Simulation summary

Task: estimate the ωB97M-V//r²SCAN+rVV10 with a CCSD(T) cluster correction result for the etch step (*O)SiF3 + HF(g) → *OH + SiF4(g) (HF breaking the last Si-O back bond, with a neighbouring group of the surface as the proton's relay; once the site has reacted with 2 HF) on amorphous SiO2 with an OH coverage of 4.1 nm⁻² (initial bond lengths at one Si site: Si–F 1.56, 1.57, 1.57 Å, Si–O 1.60 Å, cell area 1.45 nm²) (remark: r2SCAN+rVV10 missed its lab check on barriers; a lower path may exist; one patch of a glass that a learned potential made; one site of one small amorphous model; the surface is metastable, as it has a lower form).
Answer: activation energy from the adsorbed state 1.00 eV, transition-state energy relative to the separated reactants 0.44 eV and reverse barrier from the adsorbed products 0.90 eV

Task: estimate the HSE06-D3(BJ)//r²SCAN+rVV10 with a CCSD(T) cluster correction result for the reaction Ge2H6(g) → GeH3* + GeH3* (dissociative adsorption) at two bonded surface atoms (bare Si and bare Si) on otherwise H-passivated Si(110) surface (1.25 nm² surface cell) (remark: r2SCAN+rVV10 missed its lab check on barriers).
Answer: activation energy from the adsorbed state 0.61 eV, transition-state energy relative to the separated reactants 0.10 eV and energetic span of the reaction path (largest rise from any state to a later one) 0.61 eV